At the PET-OMat-S (machine-learned potential) level, BaCrO3 (space group No. 221) (in the unit cell of BaMoO3) shows a G_Hill of 37.22 GPa, an isotropic Young's modulus in the Voigt–Reuss–Hill (VRH) scheme of 91.57 GPa, an elastic stiffness constant C11 of 74.25 GPa, an elastic stiffness constant C12 of 47.72 GPa, an elastic stiffness constant C44 of 71.92 GPa and a ν_H of 0.230.